Computed values

[r2SCAN+rVV10] monoclinic Ga5As3S3 [Cm]: magnetization M = 0.0 μB/atom
[r2SCAN+D4] trigonal GeSb4S4 [P-3m1]: magnetization M = 0.0 μB/atom
[r2SCAN+rVV10] rhombohedral magnesium mercury telluride MgHgTe2 [R3m]: lattice contribution to the thermal conductivity along a at 300 K (Boltzmann transport, r2SCAN functional) = 1.77 W/(m·K), BTE-calculated b-direction phonon thermal conductivity κph at 300 K in r2SCAN = 1.77 W/(m·K), c-axis κ_lat at 300 K from first-principles Boltzmann transport (r²SCAN) = 1.13 W/(m·K), Λ at κ_cum/κL = 0.5 (r2SCAN phonon BTE, 300 K) = 16.8 nm, direction-averaged phonon thermal conductivity of the isotopically pure crystal at 300 K from the Boltzmann transport equation with r2SCAN = 1.57 W/(m·K), four-phonon scattering fraction for heat-carrying modes at 300 K from the Boltzmann transport equation with r2SCAN = 34.0 %
[evGW0 from r2SCAN] Ruddlesden-Popper Sr2TiO4: minimum direct band gap (evGW0) = 4.76 eV
[Boltzmann equation in PET-MAD, on a structure that the potential relaxed and DFT didn't, with Be's mass set to 65.4] ZnBeO2 [I-42d], temperature: 300, mass of: Be, mass: 65.4: coherence fraction κC/κL at 300 K (MLIP, BTE, one element's mass changed) = 1.54 %, proportion of heat-carrying phonon scattering due to 4-phonon interactions at 300 K (Peierls-Boltzmann equation, machine-learning force field, one element assigned a different mass) = 4.8 %, mean free path Λ50 at which the normalized cumulative κ_lat reaches 0.5 (BTE with an ML potential, one element's mass modified, T = 300 K) = 99.1 nm, a-axis lattice thermal conductivity at 300 K (BTE, machine-learned potential, atomic mass of one element modified) = 27.83 W/(m·K), lattice thermal conductivity along the b axis at 300 K from the Boltzmann transport equation using a machine-learning potential with the atomic mass of one element changed = 27.83 W/(m·K), c-axis lattice thermal conductivity κl at T = 300 K from Boltzmann transport with a machine-learning force field (MLFF) and a modified mass for one atomic species = 22.40 W/(m·K)
[DD-r2SCANH with spin-orbit coupling] monoclinic Tl4GeS4 [Cc]: smallest vertical gap relative to the band gap Eg, both from DD-r2SCANH = 0.18 eV
[r2SCAN+U, at 300 K with vibrations] Cu2FeO4 [Imma]: r2SCAN+U volume at 300 K including vibrational effects = 10.37 Å^3/atom
[r2SCAN, with independent particles] cubic YAuPb intermetallic [F-43m]: 193 nm k value of the film = 1.61, film refractive index at 193 nm = 1.01, thickness for OD 3 at 193 nm = 70 nm